DFT results

compound; symmetry; theory; remark; heat of formation [eV/atom]
SnPb3; P3m1; WC; -; 0.30
Si2CGe; No. 160; revPBE; doubtful: it includes the strain energy of another functional's geometry; 0.39
NbFeSb; F-43m; MACE-MPA-0+D3(BJ) (machine-learned potential); -; -0.41
ordered Hf0.5Ti0.5GeSi; No. 22; MACE-MPA-0 (machine-learned potential); -; -0.44